DFT results

Q: What does MACE-MPA-0 (machine-learned potential) give for CsAgTeS3 (P21/c)?
A: The frequency of the lowest Γ-point optical mode (negative values denote imaginary frequencies) is 22.01 cm-1.

Task: estimate the SevenNet-l3i5 (machine-learned potential) result for a neutral interstitial hydrogen atom in UAl3 (Pm-3m) (32-atom cell, U-rich).
Answer: formation enthalpy -0.7 eV

Task: estimate the r²SCAN+rVV10 result for LaAl3Ge2 (P63/mmc).
Answer: electronic density of states near the Fermi level (within about 0.4 eV) 0.379 states/eV per atom

Task: estimate the r2SCAN meta-GGA result for a (110)-oriented MoRuAl surface (I4mm) (6.2 Å film).
Answer: average nearest-neighbour interatomic distance 2.544 Å, separation of the film's two opposite outermost atomic planes 4.484 Å and shortest interatomic contact 2.508 Å

Task: estimate the PET-OMat-S (machine-learned potential) result for Zr3Ta3Ir2 (R32).
Answer: volume 19 Å3/atom

Task: estimate the HSE06 hybrid DFT result for Ca2YAu2AgIn3 (Amm2) (remark: doubtful).
Answer: electronic density of states near the Fermi level (within about 0.2 eV) 0.448 states/eV per atom

Q: What does HSE12s give for ZrSnSe4 (Cmc21)?
A: The calculated E_g^dir is 1.063 eV.

Q: What does HSE12s give for the (101) surface of RhCo (I41/amd) (13.0 Å film)?
A: The calculated VBM–CBM gap is 0.0 eV.

Task: estimate the HSE06 hybrid DFT result for Cu substituting for Hg (next to 4 Te) in Hg2ZnSTe2 (P3m1) (1 in 8).
Answer: calculated HOMO-LUMO energy gap ΔE_HL 0.000 eV

Q: What does r2SCAN meta-GGA give for Li3Ba2NbN4 (C2/c)?
A: The ΔH_f is -1.0 eV/atom.

Q: What does DFT (PBEsol) give for SrAuZn2Sn (I4mm)?
A: The ΔH_f is -0.5 eV/atom.

Q: What does PET-OMat-S (machine-learned potential) give for HfTi6Sn4 (R-3m) (remark: without LO-TO splitting)?
A: The highest Γ-point phonon frequency is 264 cm-1.

Task: estimate the r2SCAN meta-GGA result for a (100)-oriented IrPd2Zn5 surface (I4/mmm) (9.7 Å film).
Answer: average nearest-neighbour interatomic distance 2.591 Å, separation of the film's two opposite outermost atomic planes 8.078 Å and shortest interatomic contact 2.518 Å

Q: What does DFT (PBEsol) give for TiMnSb (P4/nmm)?
A: The electronic density of states near the Fermi level (within about 0.2 eV) is 0.582 states/eV per atom.

Task: estimate the HSE06 hybrid DFT result for iron replacing copper in ScCoCuSn (F-43m) (1 in 8).
Answer: electronic density of states near the Fermi level (within about 0.4 eV) 0.434 states/eV per atom

Task: estimate the HSE06 hybrid DFT result for iridium replacing iron in LiLa2FeO6 (R-3) (1 in 4) (remark: not the ground state).
Answer: calculated HOMO-LUMO energy gap ΔE_HL 1.372 eV, net μ_spin per cell 11 Bohr magnetons and highest spin moment of any atom 2.721 Bohr magnetons

Q: What does SevenNet-l3i5 (machine-learned potential) give for Hf2Ta2Se2TeS5 (Cm) (remark: doubtful: it includes the strain energy of another functional's geometry)?
A: The ΔH_f is -1.1 eV/atom.

Q: What does MS-PBEl give for Pt2Ni4Al5Ga (I4mm) (far pair) (remark: doubtful: it includes the strain energy of another functional's geometry)?
A: The pairwise interaction energy ΔE_int (positive = repulsive) is 0.229 eV.

Task: estimate the WC result for a (010)-oriented PbSnS2 surface (C2/m) (12.3 Å film) (remark: doubtful: the cells may differ in a second way, such as a distortion that only some of them made, so their differences needn't come from the stated change).
Answer: VBM depth below vacuum 4.3 eV

Task: estimate the SCAN+rVV10 result for titanium replacing yttrium (site 1 of 2) in La3YO6 (R-3) (1 in 4) (remark: doubtful: the run may have ended in a false, metastable or unconverged electronic or spin state).
Answer: calculated largest spacing between adjacent energy levels near the Fermi level 3.876 eV and calculated HOMO-LUMO energy gap ΔE_HL 0.000 eV

Task: estimate the SG4 result for a (001)-cut slab of BaIrAs2 (about 11 Å thick (on the ordered crystal's own axes)).
Answer: vacuum work function 3.2 eV

Q: What does LDA (VWN) give for CrNi4 (I4/m)?
A: The calculated VBM–CBM gap is 0.0 eV.

Task: estimate the r2SCAN meta-GGA result for a (101)-oriented SrCoZnP surface (P4/nmm) (10.6 Å film).
Answer: magnetic moment 0.0 Bohr magnetons per atom

Task: estimate the HISS result for a (110)-oriented RuZn4 surface (I4/m) (8.8 Å film) (remark: doubtful: it includes the strain energy of another functional's geometry).
Answer: surface formation energy 1.0 J m-2